Within r²SCAN on r²SCAN+rVV10 geometries, a Cl atom (bonded to 2 Zr of the surface) of reacted SOCl2 (split into ClOS (on O and Zr) and Cl (on Zr)) on bare (1̄11) surface of monoclinic ZrO₂ (coverage 0.75 × 10¹⁴ cm⁻²) (remark: other products may be lower) is found to have a ground-state QTAIM charge of Cl of -0.68 e, a Cl Bader charge (core-hole state, incl. hole charge) of 0.01 e and a screening electrons gained by the adsorbate with the core hole (Bader count, which overstates charge transfer) of 0.24.
Within r²SCAN, an extra Cl atom in amorphous Ta50Si20N30 (in one cell, at the highest saddle of the easiest endless path, with nearby atoms Ta 2.50, Si 2.54, Ta 2.54, N 2.56, Si 2.60, Ta 2.62, N 2.65 Å away) (remark: a learned potential made the glass) is found to have an atoms-in-molecules (AIM) net charge on the Cl atom of -0.77 e, a partial atomic volume Ω_Cl (rough estimate) of 23.5 Å³ and a maximum host-atom displacement d_max (found for silicon) of 1.47 Å.
Within r²SCAN on r²SCAN+rVV10 geometries, a Cl atom (bonded to Al of the surface) of reacted SiH2Cl2 (split into ClH2Si (on Al and F) and Cl (on Al)) on AlN(0001), with three F for every four top Al atoms (coverage 1.00 per nm²) (remark: the slab has an unscreened polarization field; other products may be lower) is found to have a ground-state QTAIM charge of Cl of -0.78 e, a Cl Bader charge (core-hole state, incl. hole charge) of 0.02 e and a screening electrons gained by the adsorbate with the core hole (Bader count, which overstates charge transfer) of 0.17.
A Cl atom (bonded to Ga) of intact adsorbed GaCl3 on clean Rh(111) (coverage 1.01 × 10¹⁴ cm⁻²) was studied in r²SCAN on r²SCAN+rVV10 geometries (remark: at best metastable, as a reacted form is lower), where its ground-state QTAIM charge of Cl equals -0.56 e.
one chlorine atom introduced into the amorphous Ta₇₅Si₂₅ structure (in one cell, at the highest saddle of the easiest endless path, with nearby atoms Si 2.34, Ta 2.37, Ta 2.38, Ta 2.40, Ta 2.80 Å away) was studied in r²SCAN (remark: a learned potential made the glass), where its atoms-in-molecules (AIM) net charge on the Cl atom equals -1.05 e, its partial atomic volume Ω_Cl (rough estimate) equals 18.0 Å³ and its maximum host-atom displacement d_max (found for silicon) equals 1.41 Å.
Within r²SCAN, Cl_C in 4H-CSi (4H polytype, charge +1, on the C site with 4 Si at 1.88 to 1.90 Å, atom: Cl with 4 Si at 2.25 to 2.62 Å, part of the defect) (remark: the ground state's spin is unsure) is found to have a Cl Bader charge q (ground state) of -0.91 e.
A Cl atom (bonded to Mo) of intact adsorbed MoCl5 on clean Al(111) (coverage 0.91 × 10¹⁴ cm⁻²) was studied in r²SCAN on r²SCAN+rVV10 geometries (remark: may be in another magnetic state; a charge-transfer final state, so the main line may lie higher), where its Cl Bader charge (core-hole state, incl. hole charge) equals 0.01 e and its screening electrons gained by the adsorbate with the core hole (Bader count, which overstates charge transfer) equals 0.83.
A Cl atom (in C6H18ClInSbSi2; bonded to In; accepting an H bond from O) of the adsorbed product of the step O-InCl2* + Sb(SiMe3)3 → O-InCl(Sb(SiMe3)2)* + SiMe3Cl (earlier: InCl3 monomer binds at O-H and loses Cl as HCl) on α-cristobalite SiO₂(101) surface with 4.9 single silanol groups per nm² (coverage 0.61 × 10¹⁴ cm⁻²) was studied in r²SCAN on r²SCAN+rVV10 geometries (remark: the product may have lower forms), where its ground-state QTAIM charge of Cl equals -0.63 e.
Within r²SCAN on r²SCAN+rVV10 geometries, a Cl atom (in Cl2W; bonded to W) of reacted WCl6 (split into Cl2W (on Mo) and 4 × Cl (on Mo)) on clean Mo(110) (coverage 0.89 × 10¹⁴ cm⁻²) (remark: other products may be lower) is found to have a ground-state QTAIM charge of Cl of -0.58 e, a Cl Bader charge (core-hole state, incl. hole charge) of 0.00 e and a screening electrons gained by the adsorbate with the core hole (Bader count, which overstates charge transfer) of 0.90.
A surface Cl atom (bonded to Si of the adsorbate; 3.0 Å above the adsorbate-free surface's top heavy atom) beside reacted Si2H6 (split into SiH3 (on Si) and ClH3Si (with Cl from the slab, with no bond to the surface)) on chlorine-terminated silicon (111) with one chlorine atom on each outermost silicon atom (coverage 0.87 × 10¹⁴ cm⁻²) was studied in r²SCAN on r²SCAN+rVV10 geometries (remark: other products may be lower), where its ground-state QTAIM charge of Cl equals -0.76 e and its Cl Bader charge (core-hole state, incl. hole charge) equals 0.04 e.
A Cl atom (bonded to W, and to Ir of the surface; one of 4 alike) of intact adsorbed WCl6 on bare Ir(111) (coverage 0.98 per nm²) was studied in r²SCAN on r²SCAN+rVV10 geometries (remark: at best metastable, as a reacted form is lower), where its ground-state QTAIM charge of Cl equals -0.40 e, its Cl Bader charge (core-hole state, incl. hole charge) equals 0.03 e, its screening electrons gained by the adsorbate with the core hole (Bader count, which overstates charge transfer) equals 0.73 and its max–min spread in initial-state Cl 2p3/2 chemical shifts among like atoms equals 0.06 eV.
Within r²SCAN on r²SCAN+rVV10 geometries, a Cl atom (in ClF2; bonded to 2 F, and to O of the surface) of reacted ClF3 (split into ClF2 (on O) and F (on Ti)) on bare TiO₂ anatase (101) surface (coverage 0.86 × 10¹⁴ cm⁻²) (remark: other products may be lower) is found to have a ground-state QTAIM charge of Cl of 1.24 e.